Computed values

monoclinic Li₃B₄O₆N (Cc) was studied in r²SCAN, where its magnetic moment equals 0.00 μB/atom.
BaCo2Sn2N (I4/mmm) was studied in r²SCAN, where its magnetic moment equals 0.00 μB/atom.
Within r²SCAN, tetragonal Fe₂Co (P4/mmm) is found to have a bulk modulus of 195 GPa.
tetragonal Ca₂Al₂SiO₆(OH)₂ (I4̄2m) was studied in HSE06, where its calculated least direct gap equals 6.53 eV.
Within r2SCANh, monoclinic MgBe₂H₆ (P2₁) (remark: the crystal is unstable) is found to have an energy to give off H2 of 0.25 eV per molecule.
Within r2SCAN+rVV10, monoclinic Fr₂Nd₂MgCdPo₆ (P2₁/m) is found to have a formation energy of -1.14 eV/atom.
tetragonal SnGeN₂ (I4̄2d) was studied in HSE06, where its calculated least direct gap equals 1.04 eV.
Within r2SCAN+rVV10, monoclinic Ag₂TiSnO₆ (P2/m) is found to have a density of 6.43 g/cm³, an energy above competing phases of 31 meV/atom, a cohesive energy of 4.83 eV/atom and a states at Fermi level of 0.21 per eV per atom.
cubic Fe₅GeO₈ (F4̄3m) was studied in r²SCAN, where its calculated band gap equals 0.00 eV.
Within r2SCAN+rVV10, orthorhombic ZnInTe (Amm2) is found to have a density of 6.21 g/cm³, an energy above competing phases of 19 meV/atom, a cohesive energy of 2.62 eV/atom and a states at Fermi level of 0.15 per eV per atom.
Within r2SCAN+U+rVV10, monoclinic Bi₂CoSnO₆ (C2/c) is found to have a calculated band gap of 2.91 eV.
triclinic K₂₃Zr₁₂ClO₃₆ (P1) was studied in HSE06, where its volume equals 18.1 Å³/atom.
Within r²SCAN, monoclinic BaSc₂Sn₃ (C2/m) is found to have a formation energy of -0.68 eV/atom.
Within r²SCAN, trigonal InW₂N₅ (P3̄) is found to have a density of 7.21 g/cm³, an energy above competing phases of 68 meV/atom, a cohesive energy of 5.59 eV/atom and a states at Fermi level of 0.04 per eV per atom.
rhombohedral HgNi₃SbO₈ (R3̄m) was studied in HSEsol, where its volume equals 13.8 Å³/atom.
Within r2SCAN+rVV10, orthorhombic Mn₅CP₂ (Pmna) is found to have a formation energy of -0.29 eV/atom.
Within r2SCAN+U, orthorhombic MnCrO₄ (manganese(II) chromate) (Cmmm) is found to have a largest atomic moment of 2.67 μB, a magnetisation of 1.03 T, a size of the spin polarisation at Fermi level of 100 % and a lead of parallel spins over the best other order of 4.5 meV per magnetic atom. Experiment gives Mn0.5Cr0.5O2 (alloy, orthorhombically distorted rutile, CaCl2 type, Pnnm) a saturation moment per atom of 0.107 μB.
Within r²SCAN, tetragonal BaSr₂MoSe₆ (I4/mcm) (remark: the magnetic order is undecided) is found to have a largest atomic moment of 1.27 μB and a magnetisation of 0.00 T.
Within r²SCAN, hexagonal LaAuGe (P6₃mc) is found to have an energy given off on taking up N2 of 1.08 eV per molecule and a mass that the first step takes up as N2 of 2.2 %.
orthorhombic Ti₂AuZnSb₃ (Aem2) was studied in r2SCAN+rVV10, where its magnetic moment equals 0.00 μB/atom.
Within r2SCAN+rVV10, Cr2Se2S (P21/m) is found to have a formation energy of -0.91 eV/atom.
triclinic MnO(OH)·H₂O (P1) was studied in r2SCAN+U, where its volume equals 7.8 Å³/atom.
Within r2SCAN+rVV10, trigonal TiAuP (P3) is found to have a formation energy of -0.79 eV/atom.
Within r2SCAN+U, Mg9Mn6V5O20 (I-4m2) is found to have a shear modulus of 102 GPa and a Young's modulus of 254 GPa.